{"compound": "Rb2RuI6", "space_group": "No. 225", "method": "WC", "net magnetic moment μ [μB/atom]": 0.2}
{"compound": "(110) MnRhPtAl surface", "space_group": "No. 216", "system": "6.4 Å thick film", "method": "r2SCAN", "net magnetic moment μ [μB/atom]": 1.2}
{"compound": "silver nickelate", "system": "film, in (100) orientation,, thickness t ≈ 10 Å (ordered-cell indices)", "method": "r2SCAN", "net magnetic moment μ [μB/atom]": 0.3}
{"compound": "RhCo", "space_group": "No. 123", "method": "LDA", "net magnetic moment μ [μB/atom]": 0.8}
{"compound": "(001) Y2FeC2 surface", "space_group": "No. 12", "system": "11.3 Å thick film", "method": "r²SCAN+rVV10", "net magnetic moment μ [μB/atom]": 0.2}
{"compound": "(110) MoFe4 surface", "space_group": "No. 87", "system": "4.5 Å thick film", "method": "r2SCAN", "remark": "doubtful", "net magnetic moment μ [μB/atom]": 2.1}
{"compound": "(010) LiAg3Ru2O6 surface", "space_group": "No. 12", "system": "4.4 Å thick film", "method": "PBEsol", "net magnetic moment μ [μB/atom]": 0.1}
{"compound": "MnRhTe", "space_group": "F-43m", "system": "(110) surface, 10.7 Å film", "method": "r2SCAN", "net magnetic moment μ [μB/atom]": 1.3}